Simulation summary

With r2SCAN, we obtain for Ba2Y2Sc6In4O3 (I4mm, No. 107) (remark: the magnetic order is undecided) a net magnetization of 0.1 Bohr magnetons per atom.

Calculations on Hf8Zr8C12F9 (R3, No. 146) with r2SCAN yield a net magnetization of 0.0 Bohr magnetons per atom.